{"formula": "NbS₄I", "sg": "C2/c", "xc": "r2SCAN+rVV10", "stiffness coefficient c46 [GPa]": 0.1}